Calculated properties

Compound, Symmetry, System, Functional, Result
AlGaYN₃, Imm2, -, PBE, density 5.618 g/cm^3; avg. NN distance rNN 2.101 Å; lattice parameter a 3.106 Å; cell parameter along the b axis 4.634 Å; unit-cell parameter c 9.349 Å; mean distance between the yttrium site and the 6 closest atoms 2.336 Å
ZnCdS₂, P3m1, biaxially strained by +2% in the (0001) plane, PBE+U, harmonic mean of the directional hole effective masses 0.449 m_e